First-principles data

When an O atom (bonded to 2 In and 2 Ga; to 2 In and 1 Ga without the defect; 3.32 Å from the defect) at an O vacancy holding one H (charge -1; as H on metal; the missing O was bonded to 2 In, 1 Ga and 1 Zn; nearest metals In at 1.5 Å, In at 1.8 Å, In at 2.6 Å, In at 2.8 Å and Ga at 3.4 Å) in amorphous InGaZnO_x (In/Ga/Zn molar ratio 2/3/1) is calculated with DFT (r2SCAN) (remark: such values missed their lab check; a learned potential made the glass; metals trap two of the electrons, and in HSE06 such forms are almost never as stable as charge +1), the electric quadrupole coupling constant C_Q of the O-17 nucleus is -3.50 MHz and the quadrupole asymmetry parameter η is 0.48.
We ran r2SCAN+rVV10 on the 180° domain wall on (21-30) in wurtzite AgI (an IDB* with a kink every 2½ cells, whose step moves those kinks) (remark: not checked against measurements; a lower form on the path isn't counted) and found that its DW energy is -9.7 mJ/m².
When a Mo atom (bonded to 5 Cl, and to Al of the surface) of intact adsorbed MoCl5 on bare (110) face of RuAl (coverage 1.00 × 10¹⁴ cm⁻²) is calculated with r2SCAN on r2SCAN+rVV10 geometries (remark: at best metastable, as a reacted form is lower; may include a change of magnetic state), the Bader charge on core-ionised Mo, counting the hole's positive charge is 0.99 e, the Mo atomic spin moment (core-hole state) is -1.72 μ_B and the change in adsorbate Bader electron population from the ground state to the core-hole state (overestimates electron transfer) is 1.10.
We ran r2SCAN on HSE06 geometries on a Cr-on-In substitution in bixbyite In2O3 (Ia-3) (charge +1, spin 1, on the In site with 6 O at a mean 2.19 Å, about C2 symmetry, nucleus: In with 6 O at 2.13 to 2.26 Å, 3.33 Å from the atom with the most spin, mean of 2 alike) (remark: the isotropic part lacks core polarization) and found that its isotropic hyperfine coupling constant a_iso for ¹¹⁵In is 60.7 MHz and its b(¹¹⁵In) (A∥ = a + 2b) is 1.77 MHz.
We ran LAK on r2SCAN geometries on an O atom (bonded to 2 In, 1 Ga and 1 Zn; 3.34 Å from the defect) at interstitial H (charge -1; as H on metal; nearest metals Ga at 1.6 Å, Zn at 1.7 Å, In at 2.9 Å, Zn at 3.0 Å and Zn at 3.5 Å) in non-crystalline InGaZnO4 (remark: such values missed their lab check; a learned potential made the glass; usually not the lowest form at this charge; includes a lasting rearrangement of the glass) and found that its electric quadrupole coupling constant C_Q of the O-17 nucleus is 1.25 MHz.
When monoclinic P21/c ZrO2 with 12.5% cation-site B doping and 3.12% of O sites vacant for charge compensation (zero pressure, one Zr28B4O62 SQS) is calculated with DFT (PBEsol) (remark: not checked against measurements), the shortest pseudocubic lattice parameter is 5.139 Å, the pseudocubic lattice parameter bpc, with apc ≤ bpc ≤ cpc is 5.166 Å and the largest of the three pseudocubic cell lengths is 5.289 Å.
We ran transition-state theory on r2SCAN+rVV10 on tricarbonyl(cycloheptatriene)molybdenum adsorbed on a full inhibitor layer of (dimethylamino)trimethylsilane (bound by SiMe3(NMe2) → SiC5H14N* + ½ H2; 2.0 per nm²), less one molecule per cell, on pristine Mo(110) (cell footprint 1.54 nm², gas pressure set to 10 Pa) (remark: not checked against measurements; the adsorbed molecule has taken so much charge that it has all but reacted; with estimated vibrations) and found that its log10 of the equilibrium fractional coverage by the intact molecule at 250 °C, ignoring reactions is 0.0.
We ran DFT (PBEsol) on cubic (B1) Al0.75Sc0.25N with 18.8% Ca on the cation sublattice and 6.25% compensating vacancies on the N sublattice (zero pressure, one Al27Sc12Ca9N45 SQS) (remark: the same calculation in HSE06 missed its lab check) and found that its calculated VBM–CBM gap (counting any defect levels) is 1.02 eV.